First-principles data

Compound; Space group; Case; Method; Remark; Result
(10-10)-oriented HfIrGe surface; P63mc, no. 186; film 11.0 angstroms in thickness; DFT-LDA; doubtful: it includes the strain energy of another functional's geometry; E_surf 2.24 J m-2
(100)-oriented K3InBr4 surface; I4/mmm, no. 139; film 13.1 angstroms in thickness; HSE; -; E_vac − E_CBM 1.49 eV
Cu2Te; C2/m, no. 12; neutral antisite tellurium on the copper sublattice (Te_Cu) (11-fold site), supercell size: 24 atoms, chemical potential limit: Cu-rich; r2SCAN+D3(BJ)-ATM; doubtful: it includes the strain energy of another functional's geometry; ΔEf 2.34 eV
Mg2VI6; C2/m, no. 12; free-standing 2D crystal, 2 layers thick; HSE06+D3(BJ); -; theoretical band-gap energy 3.86 eV
(100)-oriented Au4InSi surface; P-1, no. 2; film 13.4 angstroms in thickness; r²SCAN; doubtful: the cells may differ in a second way, such as a distortion that only some of them made, so their differences needn't come from the stated change; E_vac − EF 4.53 eV
MgPb4S2Se3; R3m; (11-20) surface, 8.3 Å film; HSE; doubtful: the cells may differ in a second way, such as a distortion that only some of them made, so their differences needn't come from the stated change; "mean nearest-neighbour (NN) spacing 2.699 Å; slab thickness between the outermost nuclei 6.688 Å; shortest interatomic distance 2.463 Å"
(100)-oriented MnCoZn2 surface; I4/mmm, no. 139; film 3.6 angstroms in thickness; PBEsol+SOC; -; E_vac − EF 4.18 eV
(11-20)-oriented ordered Hf0.5Ti0.5N surface; R-3m, no. 166; film 4.6 angstroms in thickness; optB88-vdW; doubtful: it includes the strain energy of another functional's geometry; E_surf 3.15 J m-2
(101)-oriented Cu2ZnBr4 surface; I-42m, no. 121; film 10.0 angstroms in thickness; EV93; -; ionisation energy 4.95 eV
CdSe; Fm-3m, no. 225; lithium-on-cadmium substitution (Li_Cd), 1 in every 16 substituted; GGA-PBEsol; -; energy of substitution -0.66 eV
(10-10)-oriented BaLa2Se3 surface; P-3m1, no. 164; film 7.5 angstroms in thickness; HSE12; -; theoretical band-gap energy 0.00 eV
KCN; Pmmn; -; r²SCAN; -; average volume per atom 22.6 A^3/atom
Rb2CrH5; P4/mmm, no. 123; -; PBEsol+DMFT; not the ground state; "largest persistent d-electron local moment in the paramagnet 3.350 Bohr magnetons; max. instantaneous d moment 3.522 Bohr magnetons"
Ta5W4Ru; P4/mmm, no. 123; -; r2SCAN+SOC; -; density of states within about 0.2 eV of the Fermi energy 0.502 states/eV per atom
HfZrMoIr; F-43m, no. 216; -; r²SCAN; -; average volume per atom 17.7 A^3/atom
Zr3PdZn2; P4/mmm, no. 123; neutral zinc vacancy (V_Zn), 24-site supercell; r²SCAN; -; "mean outward relaxation of the nearest neighbours around the defect -0.065 Å; largest displacement of a host atom 0.071 Å"